DFT results

Formula & Case & Method & Remark & Result \\
\hline
amorphous In-Ga oxide (In:Ga = 1:5) & In atom (neighbours O at 2.02, 2.08, 2.18 and 2.49 Å; H at 1.78 Å; nearest metal In at 3.12 Å; 1.78 Å from the defect) at interstitial H (charge -1; as H on metal; nearest metals In at 1.8 Å, In at 2.0 Å, Ga at 2.8 Å, Ga at 2.8 Å and In at 3.2 Å) & r²SCAN & such values missed their lab check, which had only other elements; a learned potential made the glass; usually not the lowest form at this charge; includes a lasting rearrangement of the glass & quadrupole coupling C_Q of ¹¹⁵In -353 MHz; field-gradient asymmetry η 0.28 \\
amorphous In-Ga-Zn oxide (In:Ga:Zn = 2:3:1) & In atom (bonded to 5 O; to 6 O without the defect; 2.55 Å from the defect) at an O vacancy holding one H (charge +1; as H on metal; the missing O was bonded to 2 In and 1 Ga; nearest metals Ga at 1.9 Å, In at 1.9 Å, In at 2.5 Å, Ga at 2.9 Å and Zn at 3.0 Å) & r²SCAN & such values missed their lab check, which had only other elements; a learned potential made the glass & quadrupole coupling C_Q of ¹¹⁵In 236 MHz; field-gradient asymmetry η 0.76 \\
In$_2$O$_3$ in the amorphous phase & In atom (with a share of the trapped electrons; neighbours O at 2.07, 2.12, 2.17 and 2.50 Å; nearest metal In at 2.89 Å; 1.9 Å from the defect) at an O vacancy with one H 3.3 Å away (charge -1; as H on metal; the missing O was bonded to 3 In; the metals nearest to the vacant site are In at 1.4 Å, In at 1.9 Å, In at 2.3 Å, In at 3.1 Å and In at 3.8 Å) & LAK on r2SCAN geometries & such values missed their lab check, which had only other elements; a learned potential made the glass; metals trap two of the electrons, and in HSE06 such forms are almost never as stable as charge +1; the sign means little, as η is near 1 & quadrupole coupling C_Q of ¹¹⁵In -171 MHz; field-gradient asymmetry η 0.92 \\
amorphous indium-zinc oxide (1:3 In:Zn) & In atom (bonded to 5 O; 2.85 Å from the defect) at interstitial H (charge +1; as a hydroxyl; nearest metals Zn at 2.4 Å, Zn at 2.5 Å, In at 2.6 Å, In at 2.9 Å and Zn at 2.9 Å) & r²SCAN & such values missed their lab check, which had only other elements; a learned potential made the glass; includes a lasting rearrangement of the glass & quadrupole coupling C_Q of ¹¹⁵In 248 MHz; field-gradient asymmetry η 0.63 \\
amorphous indium-gallium oxide (2:1 In:Ga) & In atom (bonded to 6 O; 3.53 Å from the defect) at an O vacancy holding one H (charge +1; as H on metal; the missing O was bonded to 2 In and 1 Ga; nearest metals Ga at 1.9 Å, In at 2.1 Å, In at 2.7 Å, In at 3.3 Å and In at 3.5 Å) & LAK on r2SCAN geometries & such values missed their lab check, which had only other elements; a learned potential made the glass & quadrupole coupling C_Q of ¹¹⁵In 100 MHz \\
amorphous In-Ga-Zn oxide (In:Ga:Zn = 4:1:1) & In atom (bonded to 5 O; 3.48 Å from the defect) at an O vacancy with one H 4.0 Å away (charge -1; as H on metal; the missing O was bonded to 4 In; the metals nearest to the vacant site are In at 1.7 Å, In at 1.9 Å, In at 2.0 Å, Zn at 3.7 Å and Ga at 3.8 Å) & LAK on r2SCAN geometries & such values missed their lab check, which had only other elements; a learned potential made the glass; metals trap two of the electrons, and in HSE06 such forms are almost never as stable as charge +1 & quadrupole coupling C_Q of ¹¹⁵In 281 MHz \\
amorphous indium gallium zinc oxide with an atomic ratio of In:Ga:Zn = 3:1:1 & In atom (bonded to 5 O; 3.54 Å from the defect) at an O vacancy (charge +2; the missing O was bonded to 3 In; nearest metals In at 2.2 Å, In at 2.5 Å, In at 3.1 Å, Ga at 3.5 Å and In at 3.5 Å) & HSE06 on r2SCAN geometries & such values missed their lab check, which had only other elements; a learned potential made the glass & quadrupole coupling C_Q of ¹¹⁵In -193 MHz \\
amorphous indium gallium zinc oxide with an atomic ratio of In:Ga:Zn = 1:1:2 & In atom (bonded to 6 O; 3.53 Å from the defect) at an O vacancy with one H 2.1 Å away (charge -1; as H on metal; the missing O was bonded to 2 Ga and 1 Zn; the metals nearest to the vacant site are Ga at 1.4 Å, Ga at 1.4 Å, Zn at 2.1 Å, In at 3.1 Å and Zn at 3.1 Å) & HSE06 on r2SCAN geometries & such values missed their lab check, which had only other elements; a learned potential made the glass; metals trap two of the electrons, and in HSE06 such forms are almost never as stable as charge +1 & quadrupole coupling C_Q of ¹¹⁵In 196 MHz \\
a-InGaZnO$_4$ (low density, 5.24 g/cc) & In atom (bonded to 4 O and 1 H; to 5 O without the defect; 2.09 Å from the defect) at an O vacancy with one H 3.7 Å away (charge -1; as H on metal; the missing O was bonded to 1 In and 2 Zn; the metals nearest to the vacant site are In at 1.7 Å, Zn at 1.8 Å, Zn at 1.9 Å, Zn at 2.5 Å and Zn at 3.2 Å) & LAK on r2SCAN geometries & such values missed their lab check, which had only other elements; a learned potential made the glass; metals trap two of the electrons, and in HSE06 such forms are almost never as stable as charge +1 & quadrupole coupling C_Q of ¹¹⁵In -223 MHz \\
amorphous indium-gallium oxide (3:1 In:Ga) & In atom (bonded to 5 O; to 4 O without the defect; 3.80 Å from the defect) at an O vacancy (charge 0; the missing O was bonded to 2 In and 2 Ga; nearest metals Ga at 1.7 Å, In at 2.3 Å, Ga at 2.4 Å, In at 2.5 Å and Ga at 3.5 Å) & r²SCAN & such values missed their lab check, which had only other elements; a learned potential made the glass; the structure isn't a minimum in HSE06; it may ionize in a larger cell & quadrupole coupling C_Q of ¹¹⁵In -162 MHz; field-gradient asymmetry η 0.28 \\
amorphous indium-gallium oxide (1:2 In:Ga) & In atom (bonded to 6 O; 3.68 Å from the defect) at an O vacancy holding one H (charge -1; as H on metal; the missing O was bonded to 3 Ga; nearest metals Ga at 1.6 Å, In at 2.2 Å, Ga at 2.3 Å, Ga at 2.9 Å and Ga at 3.4 Å) & r²SCAN & such values missed their lab check, which had only other elements; a learned potential made the glass; metals trap two of the electrons, and in HSE06 such forms are almost never as stable as charge +1; the sign means little, as η is near 1 & quadrupole coupling C_Q of ¹¹⁵In 75 MHz; field-gradient asymmetry η 0.95 \\
amorphous indium gallium zinc oxide with an atomic ratio of In:Ga:Zn = 1:3:6 & In atom (bonded to 5 O; to 6 O without the defect; 2.45 Å from the defect) at an O vacancy (charge 0; the missing O was bonded to 3 In and 1 Zn; nearest metals In at 2.0 Å, Zn at 2.4 Å, In at 2.5 Å, In at 2.5 Å and In at 3.0 Å) & HSE06 on r2SCAN geometries & such values missed their lab check, which had only other elements; a learned potential made the glass; it may ionize in a larger cell & quadrupole coupling C_Q of ¹¹⁵In -206 MHz \\
amorphous indium-zinc oxide (5:1 In:Zn) & In atom (bonded to 6 O; 3.92 Å from the defect) at an O vacancy holding one H (charge +1; as H on metal; the missing O was bonded to 2 In and 2 Zn; nearest metals Zn at 1.9 Å, In at 2.2 Å, In at 2.3 Å, Zn at 2.7 Å and In at 3.8 Å) & r²SCAN & such values missed their lab check, which had only other elements; a learned potential made the glass & quadrupole coupling C_Q of ¹¹⁵In 160 MHz; field-gradient asymmetry η 0.82 \\
amorphous In-Ga-Zn oxide (In:Ga:Zn = 3:2:1) & In atom (neighbours O at 2.07, 2.11, 2.20, 2.23 and 2.36 Å; H at 1.79 Å; nearest metal Ga at 2.92 Å; 1.79 Å from the defect) at interstitial H (charge -1; as H on metal; nearest metals In at 1.8 Å, Ga at 2.0 Å, Zn at 2.0 Å, Ga at 2.8 Å and Ga at 3.1 Å) & r²SCAN & such values missed their lab check, which had only other elements; a learned potential made the glass; usually not the lowest form at this charge; the sign means little, as η is near 1 & quadrupole coupling C_Q of ¹¹⁵In -239 MHz; field-gradient asymmetry η 0.97 \\
amorphous indium gallium zinc oxide with an atomic ratio of In:Ga:Zn = 5:1:3 & In atom (bonded to 6 O at 2.07 to 2.29 Å), defect-free, quenched sample 5 & HSE06 on r2SCAN geometries & such values missed their lab check, which had only other elements; a learned potential made the glass & quadrupole coupling C_Q of ¹¹⁵In -237 MHz \\
amorphous indium-zinc oxide (2:1 In:Zn) & In atom (with a share of the trapped electrons; neighbours O at 2.05, 2.12 and 2.35 Å; nearest metal In at 2.77 Å; 2.67 Å from the defect) at interstitial H (charge -1; as a hydroxyl; nearest metals Zn at 2.4 Å, Zn at 2.5 Å, In at 2.7 Å, In at 2.8 Å and In at 3.0 Å) & r²SCAN & such values missed their lab check, which had only other elements; a learned potential made the glass; metals trap two of the electrons, and in HSE06 such forms are almost never as stable as charge +1; includes a lasting rearrangement of the glass & quadrupole coupling C_Q of ¹¹⁵In -440 MHz; field-gradient asymmetry η 0.74 \\